Computed values

Sc9HfZr2 (space group P4/mmm) / r²SCAN / shear modulus μ 28.5 GPa / tensile modulus 74.1 GPa / ν 0.30 / calculated density 4.39 g cm⁻³ / B 62.3 GPa / universal elastic anisotropy index 1.0
MoFe2Ni (space group I-4m2) / r²SCAN / shear modulus μ 75.9 GPa / tensile modulus 202 GPa / ν 0.33 / calculated density 9.08 g cm⁻³ / B 200 GPa / universal elastic anisotropy index 1.9
HfSnO4 (hafnium tin oxide) (space group Cmmm) / r²SCAN / shear modulus μ 104 GPa / tensile modulus 268 GPa / ν 0.29 / calculated density 8.09 g cm⁻³ / B 213 GPa / universal elastic anisotropy index 1.7
Ca-Y-Ir compound CaY2Ir2 (space group P4/mbm) / r²SCAN / shear modulus μ 29.2 GPa / tensile modulus 79.4 GPa / ν 0.36 / calculated density 8.79 g cm⁻³ / B 93.4 GPa / universal elastic anisotropy index 0.55
Ag2ZrS3 (silver zirconium sulfide) (space group C2/m) / r²SCAN / shear modulus μ 10.5 GPa / tensile modulus 28.8 GPa / ν 0.38 / calculated density 5.15 g cm⁻³ / B 25.6 GPa / universal elastic anisotropy index 11
FeSnIrO6 (space group P-31c) / r²SCAN+U / shear modulus μ 79.2 GPa / tensile modulus 208 GPa / ν 0.31 / calculated density 7.73 g cm⁻³ / B 179 GPa / universal elastic anisotropy index 0.34
C6H2O2F4 (space group P2_1/c) / r²SCAN+rVV10 / shear modulus μ 6.5 GPa / tensile modulus 17.4 GPa / ν 0.35 / calculated density 2.13 g cm⁻³ / B 15.3 GPa / universal elastic anisotropy index 6.5
Zr-V-Mn compound Zr2VMn3 (space group P6_3/mmc) / r²SCAN / shear modulus μ 62.4 GPa / tensile modulus 148 GPa / ν 0.18 / calculated density 6.65 g cm⁻³ / B 76.5 GPa / universal elastic anisotropy index 0.42
Sc-Mg-Ga compound Sc2MgGa9 (space group P4/mmm) / r²SCAN / shear modulus μ 22.7 GPa / tensile modulus 61.7 GPa / ν 0.36 / calculated density 5.99 g cm⁻³ / B 73.8 GPa / universal elastic anisotropy index 0.61
Ta-Nb-Ru compound Ta4Nb4Ru (space group I4/mmm) / r²SCAN / shear modulus μ 51.8 GPa / tensile modulus 143 GPa / ν 0.38 / calculated density 12.7 g cm⁻³ / B 204 GPa / universal elastic anisotropy index 0.44
W3O8 (tungsten oxide) (space group P2/c) / r²SCAN+U / shear modulus μ 43.7 GPa / tensile modulus 118 GPa / ν 0.35 / calculated density 8.41 g cm⁻³ / B 129 GPa / universal elastic anisotropy index 0.65
Ba2 Br1 Cl1 H2 O2 (space group P3m1) / r²SCAN / shear modulus μ 10.9 GPa / tensile modulus 29.3 GPa / ν 0.34 / calculated density 3.84 g cm⁻³ / B 31.4 GPa / universal elastic anisotropy index 1.2